Calculated properties

Mg2ZnO3 in Cc / DFT-r2SCAN / calculated band gap 3.02 eV
SrMg2H6 in P4/mmm / vdW-DF-C09 / lowest optical phonon at the zone centre (negative if imaginary) 163.4 cm⁻¹
Ba2TiOS3 in Immm / optB88-vdW / formation energy -2.48 eV per atom
tetragonal Cs2PtF4Cl2 in I4/mmm, No. 139 / DFT-r2SCAN / lattice constant a 7.055 Å / lattice constant c 8.310 Å / density 4.880 g/cm³ / mean distance to the nearest neighbour 2.334 Å / shortest distance from Cl to its first shell of neighbours 2.317 Å / longest distance from Cl to its first shell of neighbours 2.317 Å